DFT results

formula & space group & theory & calculated band gap [eV] \\
\hline
Lu$_{4}$ScGaAl$_{2}$O$_{12}$ & R3, #146 & PBE0 & 6.4 \\